{"formula": "Cu Σ13(134) GB with interstitial O at site 1", "xc": "DFT-r2SCAN", "GB expansion eGB [angstrom]": 0.486, "grain boundary specific resistivity [fΩ m²]": 0.547}
{"formula": "(10-15) GB in Ru with C inserted in interstice 1", "xc": "DFT-r2SCAN", "GB expansion eGB [angstrom]": 0.367, "grain boundary specific resistivity [fΩ m²]": 0.688}
{"formula": "oxygen-decorated Σ5(310) grain boundary of molybdenum (solute in interstice 1, 2-fold supercell)", "xc": "DFT-r2SCAN", "GB expansion eGB [angstrom]": 0.346, "grain boundary specific resistivity [fΩ m²]": 0.994}
{"formula": "a Σ5(210) grain boundary in Rh with F for its roomy atom", "xc": "DFT-r2SCAN", "GB expansion eGB [angstrom]": 0.888, "grain boundary specific resistivity [fΩ m²]": 0.594}
{"formula": "Ru grain boundary on (10-13) with its loosely packed Ru atom replaced by O", "xc": "DFT-r2SCAN", "GB expansion eGB [angstrom]": 0.783, "grain boundary specific resistivity [fΩ m²]": 0.747}
{"formula": "Cu Σ13(320) grain boundary", "xc": "DFT-r2SCAN", "GB expansion eGB [angstrom]": 0.282, "grain boundary specific resistivity [fΩ m²]": 0.121}
{"formula": "a Σ3(111) grain boundary in Mo with S in hole 1 and S in hole 3", "xc": "DFT-r2SCAN", "GB expansion eGB [angstrom]": 1.90, "grain boundary specific resistivity [fΩ m²]": 1.744}
{"formula": "S-segregated Σ5(310) boundary in Cu (interstitial position 1)", "xc": "DFT-r2SCAN", "GB expansion eGB [angstrom]": 0.894, "grain boundary specific resistivity [fΩ m²]": 0.917}
{"formula": "Σ27(115) Cu GB with C_i in cavity 2", "xc": "DFT-r2SCAN", "GB expansion eGB [angstrom]": 0.531, "grain boundary specific resistivity [fΩ m²]": 0.702}
{"formula": "(11-21) GB in Ru missing one atom each at its spacious site and its tight site", "xc": "DFT-r2SCAN", "GB expansion eGB [angstrom]": 0.0559, "grain boundary specific resistivity [fΩ m²]": 0.41}
{"formula": "a Σ3(112) grain boundary in Mo with its tight atom taken out, in a 2-fold cell", "xc": "DFT-r2SCAN", "GB expansion eGB [angstrom]": 0.496, "grain boundary specific resistivity [fΩ m²]": 0.83}
{"formula": "Σ3(111) grain boundary in W with P at interstitial site 1", "xc": "DFT-r2SCAN", "GB expansion eGB [angstrom]": 0.836, "grain boundary specific resistivity [fΩ m²]": 1.896}
{"formula": "a Σ3(112) grain boundary in W with Cl in hole 1", "xc": "DFT-r2SCAN", "GB expansion eGB [angstrom]": 1.42, "grain boundary specific resistivity [fΩ m²]": 2.218}